DFT results

With r2SCAN+U, we obtain for ScCrF5 (Pnma, #62) (remark: the magnetic order is undecided) a net magnetic moment μ of 0.57 Bohr magnetons per atom. Calculations on A15 Nb3Ge with r²SCAN (remark: the magnetic order is undecided) yield a net magnetic moment μ of 0.13 Bohr magnetons per atom. Calculations on W3In (P21/m, #11) with r²SCAN yield a net magnetic moment μ of 0.00 Bohr magnetons per atom. With r²SCAN, we obtain for SrAgAl (P-6m2) a net magnetic moment μ of 0.00 Bohr magnetons per atom. Calculations on Y4Rh7Ge6 (C2/m, #12) with r²SCAN yield a net magnetic moment μ of 0.00 Bohr magnetons per atom. Calculations on AgGaNb2S5 (P21/m, #11) with r2SCAN+rVV10 yield a net magnetic moment μ of 0.00 Bohr magnetons per atom. With r2SCAN+rVV10, we obtain for Mn8Rh7Cu (Pm-3m, #221) a net magnetic moment μ of 0.00 Bohr magnetons per atom. With r2SCAN+rVV10, we obtain for Sr2TaP2 (Pnma, #62) a net magnetic moment μ of 0.00 Bohr magnetons per atom. With r2SCAN+rVV10, we obtain for BaYCuO3 (Cmce, #64) a net magnetic moment μ of 0.00 Bohr magnetons per atom. Calculations on VPt2Sb3 (P-6m2, #187) with r2SCAN+rVV10 yield a net magnetic moment μ of 0.00 Bohr magnetons per atom. Calculations on Al3NTe3 (P-3m1, #164) with r2SCAN+rVV10 yield a net magnetic moment μ of 0.00 Bohr magnetons per atom. With r2SCAN+rVV10, we obtain for SbSe2 (C2/m, #12) a net magnetic moment μ of 0.00 Bohr magnetons per atom. Calculations on Hf2Si3Bi2 (Pmmn, #59) with r2SCAN+rVV10 yield a net magnetic moment μ of 0.00 Bohr magnetons per atom. Calculations on KTiF4 (Pnma, #62) with r2SCAN+U yield a net magnetic moment μ of 0.00 Bohr magnetons per atom. Calculations on Au2TaF3 (C2/c, #15) with r²SCAN yield a net magnetic moment μ of 0.00 Bohr magnetons per atom. Calculations on CoPd5Si2 (Pmc21) with r²SCAN yield a net magnetic moment μ of 0.00 Bohr magnetons per atom. Calculations on Ir2AsP3 (P21, #4) with r2SCAN+rVV10 yield a net magnetic moment μ of 0.00 Bohr magnetons per atom. With r²SCAN, we obtain for calcite-type AlBO3 (R-3c) a net magnetic moment μ of 0.00 Bohr magnetons per atom. With r2SCAN+rVV10, we obtain for TaCoAs2 (P63/mmc) a net magnetic moment μ of 0.00 Bohr magnetons per atom. With r2SCAN+U, we obtain for Sr6ZrTi3Tc2O18 (C2/m, #12) a net magnetic moment μ of 0.00 Bohr magnetons per atom. Calculations on Ce2Cl4F (Ama2, #40) with r2SCAN+U yield a net magnetic moment μ of 0.00 Bohr magnetons per atom. With r2SCAN+rVV10, we obtain for Zn3SnO5 (Pmma, #51) a net magnetic moment μ of 0.00 Bohr magnetons per atom. With r2SCAN+rVV10, we obtain for Zn3NiS5 (Cmc21, #36) a net magnetic moment μ of 0.00 Bohr magnetons per atom. With r²SCAN, we obtain for YNi2Al2Si (P6/mmm) a net magnetic moment μ of 0.00 Bohr magnetons per atom.